Simulation summary

La2Mn2O5 (space group Ima2); r2SCAN+U; energy of formation: -2.91 eV per atom
Ba2MgRhSn2 (space group P4/nmm); r²SCAN; energy of formation: -0.65 eV per atom